DFT results

crystal & space group & system & method & remark & result \\
\hline
amorphous SiO₂ with 4.1 OH groups per square nanometer & - & reaction O-H* + O-SiF3* → (O)2SiF2* + HF (later ligand exchange; following O-H* + SiF4 → O-SiF3* + HF; the grafted Si is bonded to one O of the surface), 1.45 nm² cell & HSE06-D3(BJ)//r2SCAN+rVV10 & not checked against measurements; one patch of a glass that a learned potential made & overall reaction energy, products separated 0.74 eV; ΔE(ads. products), pre-desorption reaction energy 0.40 eV; E_des (product) 0.34 eV \\
a-In–Ga–Zn–O with cation ratio In:Ga:Zn = 1:3:6 & - & Zn atom (bonded to 4 O at 1.94 to 2.10 Å), defect-free, quenched sample 7 & LAK on r2SCAN geometries & such values missed their lab check; a learned potential made the glass & ⁶⁷Zn quadrupolar coupling constant C_Q 25.0 MHz \\
the gas-phase dissociative ionization e⁻ + NbF5(SMe2) → NbF5⁺ + Me2S + 2 e⁻ & - & - & B2GP-PLYP-D3(BJ)//ωB97X-D3(BJ) & not checked against measurements & thermochemical reaction threshold ΔE(0 K) 14.21 eV \\
monoclinic ZrO₂ & P2₁/c, No. 14 & nearest-neighbor Sc_Zr–Hᵢ pair, charge -1, spin 1/2, about C1 symmetry, nucleus: Zr with 7 O at 2.09 to 2.26 Å, 3.35 Å from the atom with the most spin & HSE06 & hardly checked against measurements for such a metal; this charge is never the stable one; much of the isotropic part may be the PAW potential's error; the isotropic part is numerically unsure by about 3 MHz; the orbital term is left out, and may be large; the isotropic part lacks core polarization & ⁹¹Zr hyperfine interaction tensor eigenvalue closest to zero 15.6 MHz; zirconium-91 principal hyperfine coupling (intermediate in magnitude) 30.4 MHz; largest-magnitude principal value of the ⁹¹Zr hyperfine tensor 33.0 MHz \\
the aqueous oxidation of the Si-Sb bond of Si(OH)3-SbH2 (a cluster model of antimony-doped silicon) by H2O2 & - & 3 further explicit waters, etchant at 1 mol/L, multistep oxidation & r2SCAN-D4/SMD//B3LYP-D4 & this method missed its lab check; the change with temperature is unreliable & log₁₀(k_TST/s⁻¹) per bond (80 °C, [etchant] = 1 M) 3.2 \\
TiB2 & P6/mmm & dissolved Ir, rich limits set by the pure elements or spontaneous vacancies, ignoring other compounds & PBEsol on r2SCAN geometries & not checked against measurements; may not be converged with the cell's size; this route is in doubt & equilibrium activation energy for diffusion by the interstitial mechanism, relative to its most stable site (Ti-rich limit) 6.98 eV; equilibrium activation energy for diffusion by the interstitial mechanism, relative to its most stable site (B-rich limit) 10.14 eV \\
protolytic elimination of HBr from BBr₃ + HN(CH₃)₂ to form BBr₂N(CH₃)₂ in the gas phase & - & - & transition-state theory with Eckart tunneling on r2SCAN-D4//ωB97X-D3(BJ) & the same calculation in ωB97M-V missed its lab check on rates; overstated, as the saddle lies below the reactants & common logarithm of the high-pressure limiting rate coefficient in cm³ molecule⁻¹ s⁻¹ at 100 °C -10.5; common logarithm of the high-pressure limiting rate coefficient in cm³ molecule⁻¹ s⁻¹ at 200 °C -11.4; common logarithm of the high-pressure limiting rate coefficient in cm³ molecule⁻¹ s⁻¹ at 300 °C -12.0; common logarithm of the high-pressure limiting rate coefficient in cm³ molecule⁻¹ s⁻¹ at 400 °C -12.4 \\
β-Si₃N₄ & P6₃/m, No. 176 & Irᵢ defect, charge +2, spin 1/2, about Ci symmetry, nucleus: Si with 4 N at 1.70 to 1.78 Å, 2.84 Å from the atom with the most spin, mean of 2 alike & r2SCAN on HSE06 geometries & the isotropic part lacks core polarization & isotropic HFCC of ²⁹Si 3.15 MHz; ²⁹Si dipolar hyperfine coupling T (A∥ = a_iso + 2T) -0.58 MHz \\